Simulation summary

DD-r2SCAN predicts that W on Cd's site in zinc-blende CdTe (F-43m) (in its lowest form at each charge) (remark: not checked against measurements) has a triply degenerate eigenvalue of the elastic dipole tensor (q = +2, EF = Ev, > 0 for dilatation of the crystal) of 1.8 eV. RPBE gives a substitutional P impurity in bcc Nb (remark: the same calculation in PBEsol missed its lab check) an isotropic elastic dipole (positive for lattice expansion) of -7.4 eV. PBEsol predicts that substitutional Ta on the Zr site in rock-salt ZrN (remark: not checked against measurements) has an isotropic elastic dipole (positive for lattice expansion) of -5.3 eV. DD-r2SCAN predicts that substitutional vanadium on the B site in cubic BAs (F-43m, #216) (most stable configuration of each charge state) (remark: not checked against measurements) has a one third of the trace of the isotropic elastic dipole tensor, Tr(P)/3, in the 0 charge state (positive if the defect expands the lattice) of 16.2 eV. r2SCAN gives substitutional Hf on the Ga site in zinc-blende GaAs (F-43m, #216) (most stable configuration of each charge state) a triply degenerate eigenvalue of the elastic dipole tensor (q = +1, EF = Ev, > 0 for dilatation of the crystal) of 6.1 eV. DD-r2SCAN gives substitutional Sc on the Ga site in zinc-blende GaP (most stable configuration of each charge state) (remark: not checked against measurements) a one third of the trace of the isotropic elastic dipole tensor, Tr(P)/3, in the 0 charge state (positive if the defect expands the lattice) of 6.7 eV. DD-r2SCAN gives In on Zn's site in zinc-blende ZnSe (F-43m) (in its lowest form at each charge) (remark: not checked against measurements) a triply degenerate eigenvalue of the elastic dipole tensor (q = +1, EF = Ev, > 0 for dilatation of the crystal) of 5.9 eV. r2SCAN gives La at an interstitial site in zinc-blende InP (minimum-energy geometry along the jump path) (remark: a rival form or path lies close; this method missed its lab check) a triply degenerate eigenvalue of the elastic dipole tensor (q = +3, EF = Ev, > 0 for dilatation of the crystal) of 21.2 eV.